Computed values

Q: What does r2SCAN give for Al<sub>4</sub>BaRh (Pmma, no. 51)?
A: The C<sub>44</sub> is 40.9 GPa, the C<sub>55</sub> is 28.9 GPa and the C<sub>66</sub> is 66.0 GPa.